Calculated properties

Crystal & Symmetry & Theory & Remark & Energy of mixing ΔE$_{mix}$ (reference states: Sc$_2$PSbO$_8$ and Sc$_2$PAsO$_8$, both in space group Cmmm) [meV atom⁻¹] \\
\hline
orthorhombic Sc$_4$P$_2$SbAsO$_{16}$ & #71 & PBE0 & doubtful: it includes the strain energy of another functional's geometry & 3.872 \\